Calculated properties

Q: What does r2SCAN give for BaGeF₆ (barium hexafluorogermanate) (R3̄m)?
A: The formation energy per atom is -3.4 eV atom⁻¹.

Q: What does r2SCAN give for TeO₂ (tellurium dioxide) (Pnma)?
A: The formation energy per atom is -1.0 eV atom⁻¹.
Measurements on TeO2 (P41212) find a formation enthalpy of -77.1 kcal/mol (298 K).

Task: estimate the r2SCAN result for Ti2Al5Si (P-4m2).
Answer: formation energy per atom -0.4 eV atom⁻¹

Q: What does r2SCAN give for Nb₄Ga₂In₃Li₃O₈ (P3̄)?
A: The formation energy per atom is -2.0 eV atom⁻¹.

Q: What does r2SCAN give for Au₆Pd₁₇Ti₃Mg₂ (P1̄)?
A: The formation energy per atom is -0.5 eV atom⁻¹.

Q: What does r2SCAN give for Mg5TeSe3S (P1)?
A: The formation energy per atom is -1.4 eV atom⁻¹.

Q: What does B3LYP give for Ca15Sn16TeO48 (P1)?
A: The formation energy per atom is -2.3 eV atom⁻¹.

Q: What does r2SCAN give for MgNi3N (Pm-3m)?
A: The formation energy per atom is -0.2 eV atom⁻¹.

Task: estimate the r2SCAN result for Sn₃Mg₂O₈ (R3̄m).
Answer: formation energy per atom -2.1 eV atom⁻¹

Q: What does r2SCAN give for Sn₂InIr₆B₃ (P6̄2m)?
A: The formation energy per atom is -0.3 eV atom⁻¹.

Q: What does HSE06 give for LiCa7V4O12 (P3m1)?
A: The formation energy per atom is -2.8 eV atom⁻¹.

Q: What does r2SCAN give for InCoW₂ (I4/mmm)?
A: The formation energy per atom is 0.1 eV atom⁻¹.